DFT results

When the reaction SiH2CH3* → SiH(CH3)* + H* (decomposition of an adsorbed fragment; the group's H moves to a surface Ge atom that is bonded to its site, and its Si atom bonds to a surface Ge atom that is bonded to its site) at neighbouring atoms of two dimers in one row (Ge-SiH2CH3 and Ge-H) on otherwise adsorbate-free Ge(001)-(2×1) (2.56 nm² simulation cell) is calculated with r2SCAN+rVV10 (remark: this method missed its lab check on barriers; a state with two lone dangling bonds may have a lower, spin-polarized form; the reference surface relaxed to a lower form), the activation energy Ea is 0.58 eV and the Ea,rev is 0.42 eV.
When the etch step (*N)ZrF3 + HF(g) + H2O(g) → *NH + H2O(g) + ZrF4(g) (HF breaking the last Zr-N back bond, with H2O as the proton's relay; once the site has reacted with 2 HF; Zr in place of the reacting Si atom; the site also has a dative bond to *NH2) on β-Si3N4(0001) with 6.0 NH2 and 6.0 NH per nm² (1.50 nm² cell) is calculated with rev-vdW-DF2//r2SCAN+rVV10 (remark: r2SCAN+rVV10 missed its lab check on barriers; a higher saddle may lie on the way), the activation barrier relative to the adsorbed reactants is 1.02 eV, the energy of the transition state with respect to the infinitely separated reactants is -0.45 eV, the reverse barrier height measured from the adsorbed product state is 1.54 eV and the max(E_later − E_earlier) over all pairs of states on the reaction pathway, desorption included is 2.16 eV.
We ran r2SCAN+rVV10 on the reaction H* + H* → H2(g) (recombinative desorption) at two bonded surface atoms (Ga-H and As-H) on otherwise clean GaAs(110), strained by +1.5% in its plane (1.39 nm² cell) (remark: this method missed its lab check on barriers; a higher saddle may lie on the way) and found that its activation energy Ea is 1.39 eV and its activation energy of the reverse reaction starting from the adsorbed products is 1.28 eV.
When the etch step (*O)SiF3 + HF(g) + NH3(g) → *OH + NH3(g) + SiF4(g) (HF breaking the last Si-O back bond, with NH3 as the proton's relay; once the site has reacted with 1 HF) on α-quartz SiO₂(0001) surface with 9.7 F atoms/nm² (lateral cell size: 1.44 nm²) is calculated with rev-vdW-DF2//r2SCAN+rVV10 (remark: r2SCAN+rVV10 missed its lab check on barriers; a barrierless path may exist), the kinetic barrier relative to an intermediate state is 0.76 eV, the energy of the transition state with respect to the infinitely separated reactants is -0.31 eV, the reverse barrier height measured from the adsorbed product state is 0.99 eV and the max(E_later − E_earlier) over all pairs of states on the reaction pathway, desorption included is 1.11 eV.
We ran r2SCAN+rVV10 on the reaction La-O + H2 → La-H + H-O of one molecule with one La-O bond in a-La₂Si₂O₇ (one representative bond of length 2.53 Å between the attacked La (bound to 8 O) and the departing O (bound to 4 La, at 93°, 103° and 111° to the bond)) (remark: barely checked against measurements; a learned potential made the glass; other bonds change too; probably about 0.2 eV too low, to judge by coupled cluster on molecules; the search is unsure in glasses with a metal) and found that its Ea (from the molecule's lowest state next to the bond) is 1.56 eV.
When the etch step (*Ge)(*Si)(*SiH)GeF + HF(g) → (*Ge)(*SiH)GeF2 + *SiH (HF breaking the Ge-Si back bond) on dimerized Si₀.₅Ge₀.₅(100)-(2×1) with all dimer atoms singly capped by hydrogen (at the Ge initially bonded to F (1.77 Å), Si (2.40 Å), Si (2.46 Å) and Ge (2.44 Å), breaking its 2.40 Å bond, 1.22 nm² cell) is calculated with r2SCAN+rVV10 (remark: this method missed its lab check on barriers; one random arrangement of the alloy), the activation barrier relative to the adsorbed reactants is 1.84 eV, the energy of the transition state with respect to the infinitely separated reactants is 1.26 eV and the Ea,rev is 1.42 eV.
We ran r2SCAN+rVV10 on the reaction Si-H* + MnCp2 → Si-Mn(C5H5)* + CpH (ligand exchange on a hydrogen-ended surface) on H-covered Si(100)-(2×1) at 1 ML (one H per dimer atom) (1.18 nm² simulation cell) (remark: not checked against measurements; a higher saddle may lie on the way; a spin crossing wasn't calculated; its electronic state is in doubt; the path was followed in a higher electronic state; the saddle covers only a later part of the step) and found that its activation barrier relative to the adsorbed state is 1.21 eV, its ETS − E(separated reactants) is 0.37 eV and its max(Ej − Ei) over all states i and later states j of the reaction path, including the desorbed state is 1.21 eV.
When the reaction O-SnMe(NMe2)2* + H2O → O-SnMe(NMe2)(OH)* + HNMe2 (co-reactant's ligand exchange; following O-H* + SnMe(NMe2)3 → O-SnMe(NMe2)2* + HNMe2; the grafted Sn is bonded to one O of the surface) on hydroxylated bixbyite In₂O₃(111) surface with a bridging OH density of 3.4 nm⁻² (1.78 nm² simulation cell) is calculated with HSE06-D3(BJ)//r2SCAN+rVV10 (remark: r2SCAN+rVV10 missed its lab check on barriers; the barrier may be largely the molecule's release from another site), the activation barrier relative to the adsorbed state is 0.80 eV, the ETS − E(separated reactants) is -0.12 eV, the activation energy of the reverse reaction starting from the adsorbed products is 0.52 eV and the max(Ej − Ei) over all states i and later states j of the reaction path, including the desorbed state is 0.80 eV.
We ran rev-vdW-DF2//r2SCAN+rVV10 on the reaction SiH2(g) + Cl* → SiH2Cl* (insertion in a surface bond) at a surface Sn atom next to Ge on Cl-terminated Ge(001)-(2×1) (2.56 nm² simulation cell) (remark: not checked against measurements; a lower path may exist) and found that its activation barrier relative to the adsorbed state is 0.23 eV and its Ea,rev is 1.41 eV.
We ran rev-vdW-DF2//r2SCAN+rVV10 on the reaction Zn(C2H5)2(g) + H* → ZnC2H5* + C2H6(g) (exchange with a surface group; the molecule's C atom bonds to the surface group's H atom, and the rest of the molecule stays on the surface) at a surface N adatom on H-covered GaN(0001)-(2×2) surface with N adatoms (1.05 nm² simulation cell) (remark: not checked against measurements; a lower path may exist) and found that its activation barrier relative to the adsorbed state is 1.45 eV, its ETS − E(separated reactants) is 0.95 eV, its activation energy of the reverse reaction starting from the adsorbed products is 2.06 eV and its max(Ej − Ei) over all states i and later states j of the reaction path, including the desorbed state is 1.45 eV.
When the etch step *GaF2 + HCl(g) → *GaF2-Cl + H (on 1 O) (HCl splitting its H-Cl bond) on fluorinated β-Ga₂O₃(010) with 2.9 terminal and 8.7 bridging F per nm² (at a site with one Ga that starts bonded to F at 1.75, F at 1.99, O at 1.87, O at 1.87 and O at 2.05 Å, 1.37 nm² cell) is calculated with RPBE//r2SCAN+rVV10 (remark: not checked against measurements; the surface is metastable, as it has a lower form), the activation barrier relative to the adsorbed reactants is 0.52 eV, the energy of the transition state with respect to the infinitely separated reactants is 0.51 eV and the Ea,rev is 0.44 eV.
When the reaction Sn-O + H2O → Sn-OH + H-O of one molecule with one Sn-O bond in a-SnO₂ (one bond chosen for a low-lying TS, d(Sn–O) = 2.05 Å, ∠Sn–O–Sn = 106° and 126° from this bond, 5 O on the attacked Sn, 3 Sn on the leaving O) is calculated with r2SCAN+rVV10 (remark: barely checked against measurements; a learned potential made the glass; other bonds change too; probably about 0.2 eV too low, to judge by coupled cluster on molecules; the search is unsure in glasses with a metal; next to no barrier is left with zero-point energy; the attacked bond doesn't fully break), the Ea (from the molecule's lowest state next to the bond) is 0.03 eV.
When the etch step (*O)2Si(OH)2 + H2O(g) → (*O)Si(OH)3 + *OH (H2O breaking the Si-O back bond, with a neighbouring group of the surface as the proton's relay; once the site has reacted with 1 H2O) on amorphous Si2N2O with 1.7 NH2, 3.4 OH and 3.4 NH per nm² (at the Si that starts bonded to O at 1.60, O at 1.63, O at 1.63 and O at 1.63 Å, whose 1.63 Å bond breaks, 1.18 nm² cell) is calculated with HSE06-D3(BJ)//r2SCAN+rVV10 (remark: r2SCAN+rVV10 missed its lab check on barriers; its edge-sharing tetrahedra may be unusually reactive; one patch of a glass that a learned potential made; one site of one small amorphous model; the surface is metastable, as it has a lower form), the activation barrier relative to the adsorbed reactants is 1.18 eV, the energy of the transition state with respect to the infinitely separated reactants is 0.43 eV, the energy barrier for the reverse reaction, starting from an intermediate is 0.96 eV and the effective barrier (largest energy rise from an earlier to a later state along the pathway) is 1.18 eV.
When the reaction Zn-O + H2 → Zn-H + H-O of one molecule with one Zn-O bond in a-ZnSnO₃ (Zn–O scission at a site chosen as representative, 2.07 Å bond, target Zn bound to 4 O, leaving-group O shared by 3 Zn and 1 Sn at 80°, 109° and 125° to the cleaved bond) is calculated with PBE0-D3(BJ) on r2SCAN+rVV10 geometries (remark: barely checked against measurements; a learned potential made the glass; other bonds change too; probably about 0.2 eV too low, to judge by coupled cluster on molecules; the search is unsure in glasses with a metal; reducing the cations instead may be far more favourable; includes the molecule's move from another atom, where it may react more easily; a higher saddle may lie on the way), the Ea (from the molecule's lowest state next to the bond) is 1.24 eV.
We ran rev-vdW-DF2//r2SCAN+rVV10 on the etch step *Cu + *OH + HBr(g) → *Cu-Br + H2O(g) (HBr turning OH into H2O; once the site has reacted with 1 HBr) on (111) face of Cu₂O with no preadsorbed species (lateral cell size: 1.24 nm²) (remark: not checked against measurements; a barrierless path may exist; a higher saddle may lie on the way; the saddle covers only a later part of the step; the surface is metastable, as it has a lower form) and found that its activation barrier relative to the adsorbed reactants is 0.25 eV, its energy of the transition state with respect to the infinitely separated reactants is -0.53 eV and its max(E_later − E_earlier) over all pairs of states on the reaction pathway, desorption included is 0.62 eV.
When the reaction CH3* + H* → CH4(g) (recombinative desorption) at two bonded surface atoms (C-CH3 and C-H) on otherwise H-passivated C(110) diamond surface (1.07 nm² simulation cell) is calculated with ωB97M-V//r2SCAN+rVV10 (remark: r2SCAN+rVV10 missed its lab check on barriers; a higher saddle may lie on the way; the saddle covers only part of the step), the E_act, measured from the start of the reaction coordinate is 3.55 eV and the activation energy of the reverse reaction starting from the adsorbed products is 1.34 eV.